Simulation summary

crystal; symmetry; case; functional; remark; result
ordered Hf₀.₅Ti₀.₅O₂; Pmc2₁, orthorhombic; +0.75% biaxial strain in the (100) plane; AM05; -; direction-averaged hole mass mh (harmonic mean) 3.402 mₑ
Pb₃Hf₂O₇; I4/mmm, tetragonal; -; PBEsol; -; direction-averaged hole mass mh (harmonic mean) 0.523 mₑ
Ba3Zr2SnO9; P4/mmm; -; PBE; -; direction-averaged hole mass mh (harmonic mean) 1.178 mₑ
Ga₂AlP₃; P3m1, trigonal; +2.4% shear strain between [11-20] and [1-100]; PBE; -; "direction-averaged hole mass mh (harmonic mean) 0.252 mₑ; energy relative to the unstrained structure 2.020 meV per atom; shear stress component 1.296 GPa"
RbScO₂; P6₃/mmc, hexagonal; -4.5% biaxial strain in the (0001) plane; r2SCAN; -; "direction-averaged hole mass mh (harmonic mean) 1.246 mₑ; energy relative to the unstrained structure 57.66 meV per atom; direction-averaged in-plane stress σip (positive for tension) -15.24 GPa"
Hf₂ZrTiO₈; Pmm2, orthorhombic; at 3 GPa; SCAN; -; direction-averaged hole mass mh (harmonic mean) 1.603 mₑ
GaAl3N4; Pm; -; PBE+D3(BJ); -; direction-averaged hole mass mh (harmonic mean) 0.696 mₑ
LiGaSe₂; R3m, rhombohedral; -; r2SCAN+D3(BJ); doubtful: the gap is so narrow that the bands may be inverted; direction-averaged hole mass mh (harmonic mean) 0.508 mₑ